Calculated properties

formula & system & functional & remark & result \\
\hline
H-terminated Si(100)-(2×1) (one H per dimer atom) & etch step (*Si)SiI3 → *SiI + SiI2(g) (SiI2 leaving; once the site has reacted with 2 HI), simulation cell of 1.18 nm² & r2SCAN+rVV10 & not checked against measurements; may include the relief of strain in an etched pit & reaction energy (to the adsorbed products, before desorption) 0.87 eV \\
reaction Ni(CH2CHCH2)(Cp)* → Ni(cyclo[CCHCHCHCH])(CH2CHCH2)* + H* on Al-terminated Ni2Al3(10-11) & - & RPBE//rev-vdW-DF2 & this method puts whole depositions too far uphill; an adsorbate's ring lies on the surface, and has nearly left its metal & reaction energy (each species adsorbed separately) -1.93 eV \\
loss of one H atom from adsorbed CH$_{2}$C(O)CHCC to the Al/Ru-terminated RuAl(110) surface, leaving CHC(O)CHCC* and H* & - & rev-vdW-DF2 & not checked against measurements & reaction energy (each species adsorbed separately) 0.09 eV \\
the reaction Zr(CH3C(CH2)CH3)F3* → ZrF3* + CH3C(CH2)CH3* on Al-terminated D023-ZrAl3(110) & - & RPBE//rev-vdW-DF2 & this method puts whole depositions too far uphill & reaction energy (each species adsorbed separately) 0.42 eV \\
otherwise clean Ge(001)-2×1 under +1.5% in-plane strain & reaction GeH3* → GeH2* + H* (decomposition of an adsorbed fragment; the group's H moves to a surface Ge atom that is two bonds from its site, and its Ge atom bonds to a surface Ge atom that is two bonds from its site) at the two atoms of one dimer (Ge-GeH3 and Ge-H), A = 2.64 nm² per surface cell & HSE06-D3(BJ)//r2SCAN+rVV10 & not checked against measurements; a state with two lone dangling bonds may have a lower, spin-polarized form & reaction energy 0.06 eV \\
α-cristobalite SiO2(101) with 4.9 single silanols per nm² & reaction O-GaEt(OH)* + H2O → O-Ga(OH)2* + C2H6 (co-reactant's ligand exchange; following O-H* + GaEt3 → O-GaEt2* + C2H6 and then O-GaEt2* + H2O → O-GaEt(OH)* + C2H6; the grafted Ga is bonded to one O and one OH of the surface), 1.63 nm² cell & RPBE//r2SCAN+rVV10 & not checked against measurements & reaction energy (from the separated reactants to the separated products) -0.29 eV; reaction energy (from the separated reactants to the separated products, at the best site found) -0.62 eV; reaction energy (from the separated reactants to the adsorbed products, before desorption) -0.15 eV; desorption energy of the gaseous product -0.14 eV \\
amorphous-phase Zn$_{2}$SiO$_{4}$ & reaction Zn-O + H2 → Zn-H + H-O of one molecule with one Zn-O bond, lowest among the bonds of this kind examined & PBE0-D3(BJ) on r2SCAN+rVV10 geometries & the same calculation in r2SCAN+rVV10 missed its lab check on reaction energies; a learned potential made the glass; the search is unsure in glasses with a metal; reducing the cations instead may be far more favourable & reaction energy (from the free gas and the empty glass, negative if favourable) -0.66 eV \\
the reaction CpH* → (Cp)* + H* on Ir(100) & - & rev-vdW-DF2 & not checked against measurements & reaction energy (each species adsorbed separately) -0.71 eV \\